Computed values

rev-vdW-DF2 gives HCHO adsorbed on Rh(111) already carrying 9.9 CO adsorbates per square nanometre (slab cell with a surface area of 1.01 nm²) (remark: this method missed its lab check on clean surfaces) an energy of adsorption (negative = exothermic) of -0.78 eV and a ΔE_ads relative to the clean surface (positive = weaker adsorption) of 0.35 eV.
DFT-r2SCAN predicts that an O atom (bonded to 3 Ga; 2.55 Å from the defect) at interstitial H (charge -1; as H on metal; nearest metals Ga at 1.7 Å, Ga at 1.8 Å, Ga at 2.8 Å, Ga at 3.0 Å and Ga at 3.6 Å) in amorphous Ga-Zn-O with Ga:Zn = 5:1 (remark: not checked against measurements; a learned potential made the glass; usually not the lowest form at this charge; includes a lasting rearrangement of the glass; without the cell's charged background, about 0.2 eV higher per unit of positive charge; with the core hole its sign may differ) has an initial-state O 1s binding energy relative to the average for oxygen in the defect-free film of -0.75 eV and a ΔEB(O 1s, initial state) with respect to the same site in the defect-free cell of -0.14 eV.